When monoclinic RbNbCl6 (C2/c) is calculated with r2SCAN+rVV10, the average Bader volume per Rb atom is 27.6 Å3, the average Bader volume per Nb atom is 10.7 Å3 and the average Bader volume per Cl atom is 29.1 Å3.

When orthorhombic Ti3Rh4In (Pmma) is calculated with r2SCAN meta-GGA, the average Bader volume per Ti atom is 9.6 Å3, the average Bader volume per Rh atom is 19.3 Å3 and the average Bader volume per In atom is 15.4 Å3.

When Ba8As3PBr4 (R-3m) is calculated with r2SCAN+rVV10, the average Bader volume per Ba atom is 30.2 Å3, the average Bader volume per As atom is 46.9 Å3, the average Bader volume per P atom is 44.5 Å3 and the average Bader volume per Br atom is 44.3 Å3.

When La4IrAu (P21/m) is calculated with r2SCAN meta-GGA, the average Bader volume per La atom is 28.0 Å3, the average Bader volume per Ir atom is 34.6 Å3 and the average Bader volume per Au atom is 37.1 Å3.

We ran r2SCAN meta-GGA on orthorhombic Mg14ZnAlO16 (Pmmm) and found that its average Bader volume per Mg atom is 4.5 Å3, its average Bader volume per Zn atom is 11.3 Å3, its average Bader volume per Al atom is 3.4 Å3 and its average Bader volume per O atom is 14.0 Å3.

When orthorhombic Ag2Zn3Ga8 (Cmmm) is calculated with r2SCAN meta-GGA, the average Bader volume per Ag atom is 20.7 Å3, the average Bader volume per Zn atom is 15.0 Å3 and the average Bader volume per Ga atom is 18.5 Å3.

When Hf2ZnGe2 (C2/m) is calculated with r2SCAN meta-GGA, the average Bader volume per Hf atom is 15.4 Å3, the average Bader volume per Zn atom is 14.7 Å3 and the average Bader volume per Ge atom is 20.4 Å3.

We ran r2SCAN meta-GGA on tetragonal ScPdSn2 (I4/mmm) and found that its average Bader volume per Sc atom is 12.0 Å3, its average Bader volume per Pd atom is 20.7 Å3 and its average Bader volume per Sn atom is 25.2 Å3.

We ran r2SCAN meta-GGA on monoclinic CuAu3Zn (C2/c) and found that its average Bader volume per Cu atom is 11.2 Å3, its average Bader volume per Au atom is 18.6 Å3 and its average Bader volume per Zn atom is 10.9 Å3.

We ran r2SCAN+U on monoclinic V6(P3O10)(P2O7)2 (P21/m) and found that its average Bader volume per V atom is 10.3 Å3, its average Bader volume per P atom is 2.7 Å3 and its average Bader volume per O atom is 14.2 Å3.

We ran r2SCAN meta-GGA on monoclinic La2RhAgGa (P21/m) and found that its average Bader volume per La atom is 24.6 Å3, its average Bader volume per Rh atom is 24.6 Å3, its average Bader volume per Ag atom is 29.3 Å3 and its average Bader volume per Ga atom is 20.0 Å3.

We ran r2SCAN meta-GGA on hexagonal Ag3In (P63/mmc) and found that its average Bader volume per Ag atom is 18.3 Å3 and its average Bader volume per In atom is 18.6 Å3.

We ran r2SCAN meta-GGA on monoclinic Sc6O5N (C2/m) and found that its average Bader volume per Sc atom is 9.5 Å3, its average Bader volume per O atom is 12.4 Å3 and its average Bader volume per N atom is 13.7 Å3.

When orthorhombic SrAgSn (Pnma) is calculated with r2SCAN meta-GGA, the average Bader volume per Sr atom is 20.4 Å3, the average Bader volume per Ag atom is 27.3 Å3 and the average Bader volume per Sn atom is 33.9 Å3.

When 2H-BaMnO3 (P63/mmc) is calculated with r2SCAN+U, the average Bader volume per Ba atom is 23.0 Å3, the average Bader volume per Mn atom is 6.5 Å3 and the average Bader volume per O atom is 13.0 Å3.

When rhombohedral SrGa2As2 (R-3m) is calculated with r2SCAN+rVV10, the average Bader volume per Sr atom is 19.2 Å3, the average Bader volume per Ga atom is 19.0 Å3 and the average Bader volume per As atom is 31.7 Å3.